Computed values

At the HSE06 level, monoclinic WMnSr2O6 (space group P2_1/c, no. 14) (+2.4% (100) biaxial strain) (remark: not the ground state) shows a longest distance from W to its first shell of neighbours of 1.927 Å and a strain normal to the (100) plane of -1.772 %. At the r2SCAN level, monoclinic Mo3W2V2 (space group C2/m, no. 12) (-2.25% (001) biaxial strain) shows a longest distance from W to its first shell of neighbours of 2.758 Å and a strain normal to the (001) plane of 2.084 %. According to r2SCAN, monoclinic W5Cr2 (space group C2/m, no. 12) (-2.4% (010) biaxial strain) has a longest distance from W to its first shell of neighbours of 3.152 Å and a strain normal to the (010) plane of 1.922 %. At the r2SCAN level, monoclinic Ni2Ag2W (space group C2/m, no. 12) (-2% (001) biaxial strain) shows a longest distance from W to its first shell of neighbours of 3.206 Å. According to r2SCAN, orthorhombic Mo3W2Ta3 (space group Immm, no. 71) (uniaxial strain ∥ [010]: +2.4%) has a longest distance from W to its first shell of neighbours of 3.225 Å and a mean transverse strain of -0.753 %. According to r2SCAN, monoclinic Ru3CoW (space group Cm, no. 8) (uniaxial strain ∥ [001]: +1%) has a longest distance from W to its first shell of neighbours of 2.729 Å and a mean transverse strain of -0.334 %. According to r2SCAN, orthorhombic WCrN2 (space group Pmm2, no. 25) (-0.8% (001) biaxial strain) has a longest distance from W to its first shell of neighbours of 2.129 Å and a strain normal to the (001) plane of 0.492 %. According to r2SCAN, orthorhombic W3VO8 (space group Immm, no. 71) (uniaxial strain ∥ [001]: -2.4%) has a longest distance from W to its first shell of neighbours of 2.074 Å and a mean transverse strain of 0.566 %. According to r²SCAN+rVV10, monoclinic tungsten oxydichloride (space group C2/m, no. 12) (at a pressure of 1.5 GPa) has a longest distance from W to its first shell of neighbours of 1.891 Å and a change in volume of -3.973 %. At the r²SCAN+rVV10 level, monoclinic Sn2WS6 (space group C2/m, no. 12) (uniaxial strain ∥ [010]: +2%) shows a longest distance from W to its first shell of neighbours of 2.476 Å and a mean transverse strain of -0.353 %. At the r2SCAN level, orthorhombic WV2Si6 (space group C222, no. 21) (uniaxial strain ∥ [001]: -1%) shows a longest distance from W to its first shell of neighbours of 2.664 Å and a mean transverse strain of 0.211 %. At the r2SCAN level, orthorhombic V3WO8 (space group Cmmm, no. 65) (-2% (001) biaxial strain) shows a longest distance from W to its first shell of neighbours of 1.927 Å and a strain normal to the (001) plane of 1.692 %. At the HSE06 level, WSnO4 (space group Pnna) shows a longest distance from W to its first shell of neighbours of 2.145 Å. According to r2SCAN, orthorhombic Al3Ti2W (space group Amm2, no. 38) (uniaxial strain ∥ [001]: +2.4%) has a longest distance from W to its first shell of neighbours of 2.928 Å and a mean transverse strain of -0.824 %. At the r2SCAN level, Nb11W (space group Immm) shows a longest distance from W to its first shell of neighbours of 2.826 Å. According to r2SCAN, monoclinic WTiZr2Si4 (space group Pm, no. 6) (+0.75% (001) biaxial strain) has a longest distance from W to its first shell of neighbours of 2.826 Å and a strain normal to the (001) plane of -0.713 %.